{"compound": "polar orthorhombic (Pca21) Hf0.5Zr0.5O2 with Ba on 6.25% of the cation sites and compensating vacancies on 3.12% of the O sites", "system": "(001) film at -2% biaxial strain, one quasi-random Hf15Zr15Ba2O62 cell, single domain, axis 1 the long one and 3 along the polarization as counted from fluorite", "method": "LDA", "remark": "not checked against measurements", "elastic constant C44 [GPa]": 89, "elastic constant C55 [GPa]": 91, "elastic constant C66 [GPa]": 122}
{"compound": "AlH(CH3)Cl* → AlHCl* + CH3* on Al/Sc-terminated Al3Sc(111)", "method": "r2SCAN+rVV10//rev-vdW-DF2", "remark": "the same calculation in rev-vdW-DF2 missed its lab check", "activation barrier relative to the adsorbed reactant [eV]": 0.72, "apparent activation energy relative to the gas-phase reactant [eV]": -1.15}
{"compound": "(Li, In)-codoped w-ZnO with Li on 25% and In on 25% of cation sites", "system": "stress-free, one quasi-random Zn24Li12In12O48 cell, single domain", "method": "r²SCAN", "remark": "the same calculation in r2SCAN+rVV10 missed its lab check", "piezoelectric modulus d33 [pm/V]": 44.3, "piezoelectric modulus d31 [pm/V]": -17.7, "piezoelectric modulus d15 [pm/V]": -14.0, "d33,f with in-plane substrate clamping, along c [pm/V]": 17.89}
{"compound": "amorphous SiO2 with 4.1 OH/nm²", "system": "reaction O-H* + Mo(PhEt)2 → O-Mo(PhEt)(PhEt·H)* (Mo(PhEt)2 = bis(ethylbenzene)molybdenum) at a full inhibitor layer of butylphosphonic acid (bound by BuPO3H2 + OH* → PC4H10O3* + H2O; 3.4 per nm²), less one molecule per cell,, 1.45 nm² cell, gas at 10 Pa", "method": "transition-state theory on r2SCAN+rVV10", "remark": "not checked against measurements; a spectator ligand has slipped on or left its metal; an unconfirmed saddle; one patch of a glass that a learned potential made; the slab has a lower form; with estimated vibrations", "Arrhenius activation energy of the reaction from the adsorbed state at 250 °C [eV]": 2.97, "base-10 logarithm of the Arrhenius A factor for reaction from the adsorbed precursor state in s⁻¹ at 250 °C": 12.7, "log10 of the forward rate constant from the adsorbed state (s⁻¹) at 250 °C": -15.8, "log10 of the rate constant of the reverse reaction in s⁻¹ at 250 °C": -5.1, "log10 of the reaction probability per surface collision at 250 °C": -26.9}
{"compound": "Si3H8 adsorbed on Si-terminated MnP-type RhSi(011) (axes b < a < c)", "method": "detailed balance with unit sticking on optB88-vdW//rev-vdW-DF2", "remark": "the same calculation in rev-vdW-DF2 missed its lab check on binding energies; some starts fell apart, so it may be short-lived", "log10 of the desorption rate constant in s⁻¹ at 200 °C": 9.6, "log10 of the desorption rate constant in s⁻¹ at 300 °C": 11.3, "log10 of the desorption rate constant in s⁻¹ at 400 °C": 12.4}
{"compound": "low-density amorphous InGaZnO4 (5.24 g/cm³)", "system": "O atom (bonded to 2 Ga and 1 Zn at 1.83 to 1.95 Å), defect-free, quenched sample 3", "method": "HSE06 on r2SCAN geometries", "remark": "such values missed their lab check; a learned potential made the glass", "C_Q(¹⁷O) [MHz]": 4.08}
{"compound": "PH3 adsorbed on single-layer WSe2 without a substrate", "system": "coverage 0.66 per nm², intact", "method": "ωB97M-V//r2SCAN+rVV10", "remark": "not checked against measurements", "ΔE_ads (negative means binding) [eV]": -0.22}
{"compound": "gallium mononitride", "system": "gold at the gallium position (Au(Ga)), charge +1, 3 unpaired electrons, no free-carrier scattering, 1e20 defects/cm³", "method": "PBEsol (partly with r2SCAN force constants) + T-matrix and Boltzmann transport", "remark": "the same calculation in r2SCAN missed its lab check on dopants that give free carriers; leaves out scattering by the defect's spin or reorientation; from a small supercell, whose images affect the defect strongly", "mean phonon-defect scattering rate at 1 THz (mass perturbation only) [ns⁻¹]": 0.19, "mean phonon-defect scattering rate at 1.5 THz (mass perturbation only) [ns⁻¹]": 1.2, "mean phonon-defect scattering rate at 2 THz (mass perturbation only) [ns⁻¹]": 5.9, "mean phonon-defect scattering rate at 3 THz (mass perturbation only) [ns⁻¹]": 130, "mean phonon-defect scattering rate at 4 THz (mass perturbation only) [ns⁻¹]": 59, "mean phonon-defect scattering rate at 6 THz (mass perturbation only) [ns⁻¹]": 32}
{"compound": "zinc blende GaN with Zn on 8.33% of the cation sites and Ta on 4.17% of the cation sites", "system": "stress-free, one quasi-random Ga42Zn4Ta2N48 cell", "method": "r²SCAN", "remark": "the same calculation in HSE06 missed its lab check", "calculated bandgap (counting any defect levels) [eV]": 1.3}
{"compound": "SiO2 on Si(001) under 1.5% biaxial compression", "system": "Si dangling bond (backed by three Si, a centre of the Pb family) near the interface, 0.9 Å into the Si from interface 1", "method": "HISS", "remark": "one site in one model; the same calculation in HSE06 failed its lab check", "effective electron correlation energy, U_eff, of the defect in charge state 0 [eV]": 1.07}
{"compound": "first intermediate in the aqueous cleavage of the Ge-Ge bond of GeH(GeH3)F-GeH3 (a cluster model of germanium) by OH⁻", "system": "3 further explicit waters, etchant at 1 mol/L, associative path; at this point: adduct", "method": "B3LYP-D4/C-PCM", "d(Ge–Ge) for the bond to the leaving group [Å]": 2.434, "Ge–O distance to the incoming group [Å]": 1.941, "angle of the new bond relative to the bond to the leaving group [degrees]": 100}
{"compound": "c-Ge (Fd-3m) containing 1.4×10²¹ Si atoms per cm³ on lattice sites (3.12 at.%)", "system": "periodic array of neutral dopants, at the undoped r2SCAN lattice, no spin-orbit coupling, conduction band edge taken at L", "method": "HSE06 on r2SCAN geometries", "remark": "not checked against measurements", "dopant scattering strength for electrons 0.03 eV from the band edge at scattering vector 1.11 Å⁻¹, as rms matrix element times cell volume [eV Å³]": 19}